Computed values

With DFT-HSE06, we obtain for orthorhombic SrZrO₃ [Pnma] (+1% biaxial strain in the (100) plane) a theoretical smallest valence-to-conduction band gap at the same k-point of 5.281 eV, a strain-induced change in total energy of 2.589 meV/atom and a mean biaxial stress (tension positive) of 2.963 GPa.
With DFT-r2SCAN, we obtain for ordered Sn₀.₁₂₅Si₀.₈₇₅ [R3̄m] (on the lattice of GeSi7) an average nearest-neighbor distance of 2.336 Å and an avg. NN distance at the Sn site (4 neighbors) of 2.632 Å.
With DFT-r2SCAN, we obtain for InAlAs2 [P3m1] (-3% biaxial strain in the (11-20) plane) a frequency of the lowest Γ-point optical mode (negative values denote imaginary frequencies) of 50.90 1/cm.
With r2SCAN+rVV10, we obtain for TiSn₃SSe₇ [Pm] (-2.4% biaxial strain in the (001) plane, other dimensions held) a reflectivity R(λ = 589 nm) of 30.09 %, a n at 589 nm of 3.176, an imaginary refractive index (589 nm) of 0.856, a n at 193 nm of 1.989 and an imaginary refractive index (193 nm) of 2.374.
Calculations on Cu₂GeS₂Te [Imm2] with DFT-PBEsol yield a G_VRH of 31.31 GPa, a modulus of elasticity (Hill average) of 82.47 GPa, a ν_H of 0.317, a longitudinal wave velocity of the polycrystalline aggregate of 4.700 km s⁻¹, a transverse wave speed c_T in a polycrystalline solid of 2.433 km s⁻¹ and a Debye temperature Θ_D from the average sound velocity of 296.4 K.
With DFT-PBEsol, we obtain for ordered IrNiGe₁.₅Si₀.₅ [Pm] an average volume per atom of 14.2 Å³ per atom.
Calculations on CsAsF4 [C2] with PET-MAD-S 1.6 (machine-learned potential) yield a frequency of the lowest Γ-point optical mode (negative values denote imaginary frequencies) of 63.51 1/cm.
With HSEsol, we obtain for Heusler Co₂FeGa a B_0 of 138 GPa.
With v2-sregTM, we obtain for Y₃Sc₃AsSe₅ [Cm] (on the lattice of Y3Sc3AsS5) an electronic density of states near the Fermi level (within about 0.4 eV) of 0.436 states/eV per atom.
With AM05+U+SOC, we obtain for BiCrI₆ [C2] a magnetic moment per atom of 0.38 μB per atom.
Calculations on ordered HgW₀.₅Mo₀.₅N₂ [P6̄m2] with SCAN+rVV10 yield an average volume per atom of 12.8 Å³ per atom.
With PET-OMat-S (machine-learned potential), we obtain for ZrCu₂Ni₂In [P4̄m2] a heat of formation of -0.28 eV atom⁻¹.
With DFT-r2SCAN, we obtain for Ti₅Cr₃ [P4/mmm] a theoretical band gap of 0.00 eV.
Calculations on CoIr₂In₃ [P3̄m1] (on the lattice of CoNi2In3) with DFT-HSE06 yield an electronic density of states near the Fermi level (within about 0.2 eV) of 0.278 states/eV per atom, a spin polarization near E_F of 32.33 % and a maximum spin magnetic moment on a single atom of 1.709 Bohr magnetons.
With DFT-PBEsol, we obtain for SrPO₃ [I4/mmm] (remark: doubtful) an orientationally averaged effective hole mass (harmonic average) of 0.724 mₑ.
Calculations on Li₇Cu [Cmmm] (+4.5% shear strain between [010] and [100]) with DFT-r2SCAN yield an electronic density of states near the Fermi level (within about 0.2 eV) of 0.347 states/eV per atom, a strain-induced change in total energy of 0.971 meV/atom and a σ_shear of 0.438 GPa.